Calculated properties

Formula  Symmetry  System  Functional  Remark  Result
In2GaN3  I-4m2  -  HSE06  -  calculated smallest valence-to-conduction band gap at the same k-point 1.006 eV
orthorhombic RbNa2H3  No. 71  +0.75% uniaxial strain along [001]  LDA  without LO-TO splitting  top zone-centre optical mode 918 cm^-1
trigonal CaZn2As2  No. 164  -  HSE06  -  calculated bandgap 1.33 eV
CaMg2CdO4  Cmmm  -  HSE06+BSE  -  Eb^exc of the direct-exciton ground state 0.551 eV; refractive index at 589 nm including excitonic effects 1.999
CaWO4  I41/a  +0.75% shear strain between [001] and [110]  DD-r2SCANH  doubtful: the cell may not be fully relaxed  calculated bandgap 7.02 eV
tetragonal Pb2HfO4  No. 135  -  r2SCAN+rVV10  -  hole effective mass (harmonic mean over directions) 0.955 m_0
A15 V3Pt  -  +2.4% biaxial strain in the (001) plane  PBEsol  without LO-TO splitting  top zone-centre optical mode 282 cm^-1
cubic aurous sulfide  No. 224  at 1 GPa  GW (G0W0 from PBEsol)  -  calculated smallest valence-to-conduction band gap at the same k-point 2.766 eV
cubic TiRuAl2  No. 216  -  HSE06  -  min. optical phonon freq. at Γ (imag. as negative) 193.9 cm^-1
B1 zirconium monocarbide  -  +3% biaxial strain in the (110) plane  MS2  -  DOS within ~0.2 eV of EF 0.143 states/eV per atom; strain energy per atom 34.99 meV per atom; direction-averaged in-plane stress σip (positive for tension) 13.87 GPa
BaEu4Y  P4/mmm  -  r2SCAN  doubtful: it relaxed to a cell whose proportions differ from the given one's by over 8%  ΔEf 0.04 eV/atom
tetragonal GaAl2N3  No. 119  -2% biaxial strain in the (001) plane  PBEsol  -  out-of-plane strain ε⊥ for the (001) orientation 2.153 %
cubic TiV2Au  No. 216  on the lattice of TiV2Ir  PBEsol  -  DOS within ~0.2 eV of EF 1.179 states/eV per atom; average Fermi velocity 2.348 10⁵ m/s; orientationally averaged unscreened plasma frequency 3.886 eV; ρ × λ (directional average) 8.603 10⁻¹⁶ Ω m²
hexagonal ZrAu3  No. 194  -  HSE06  -  calculated bandgap 0.00 eV
rhombohedral Na2MoBr6  No. 148  -1.5% uniaxial strain along [11-20]  PBEsol+SOC  -  DOS within ~0.2 eV of EF 0.595 states/eV per atom; largest atomic spin magnetic moment 1.685 Bohr magnetons; largest absolute orbital contribution to an atom's magnetic moment 0.152 Bohr magnetons
monoclinic ordered Ba2Si0.25Ge0.75O4  No. 6  -  PBEsol  -  volume per atom 16.3 Å³/atom
cubic Ti2CrFe  No. 225  -  r2SCAN  doubtful; without LO-TO splitting  top zone-centre optical mode 248 cm^-1
cubic Hf8CN  No. 225  on the lattice of Ti8CN  SevenNet-l3i5 (machine-learned potential)  without LO-TO splitting  top zone-centre optical mode 732 cm^-1
rhombohedral Al2GaAs3  No. 146  -  r2SCAN  -  ΔEf -0.56 eV/atom
rhombohedral Sr2PdCu  No. 160  -1% biaxial strain in the (11-20) plane  CHGNet 0.3.0 (machine-learned potential)  without LO-TO splitting  top zone-centre optical mode 146 cm^-1
tetragonal Ca2AgAl7  No. 99  -  HSE06  -  ΔEf -0.27 eV/atom
tetragonal strontium metatantalate  No. 123  -  GAM  -  min. optical phonon freq. at Γ (imag. as negative) -136.8 cm^-1; mean high-frequency relative permittivity 5.199; static refractive index n(0) averaged over directions 2.280; ne − no -0.021
rhombohedral Pb3SnSe3Te  No. 160  -1% biaxial strain in the (0001) plane  r2SCAN  -  min. optical phonon freq. at Γ (imag. as negative) 25.92 cm^-1
orthorhombic distrontium copper trioxide  No. 71  +1.2% biaxial strain in the (001) plane  SevenNet-0 (machine-learned potential)  without LO-TO splitting  top zone-centre optical mode 470 cm^-1
tetragonal YAuZnAl2  No. 107  -  r2SCAN+SOC  -  calculated bandgap 0.00 eV
monoclinic ordered Ba0.25Sr0.75LiSb  No. 12  -  PET-OMat-S (machine-learned potential)  -  volume per atom 29.3 Å³/atom
cubic Ba2ZrPdO6  No. 225  -  HSE06  -  polycrystalline longitudinal sound velocity 6.634 km/s; isotropic aggregate VS 3.838 km/s; Debye temperature derived from elastic moduli 532.1 K
zinc blende Si0.5Ge0.5  -  +1.5% uniaxial strain along [110]  Tersoff (force field)  -  volume per atom 21.5 Å³/atom
tetragonal CuInGeS4  No. 82  +3% biaxial strain in the (100) plane, other dimensions held  PBEsol  -  min. optical phonon freq. at Γ (imag. as negative) 80.18 cm^-1
ZnCu6Si  P-6m2  -  PBEsol  -  volume per atom 11.6 Å³/atom
tetragonal BeGaAlTe4  No. 82  +1.6% biaxial strain in the (001) plane  GW (G0W0 from PBEsol)  -  calculated smallest valence-to-conduction band gap at the same k-point 2.416 eV
tetragonal InSc2Hf  No. 123  -  PET-MAD-S 1.6 (machine-learned potential)  doubtful: it relaxed to a cell whose proportions differ from the given one's by over 8%  min. optical phonon freq. at Γ (imag. as negative) 80.76 cm^-1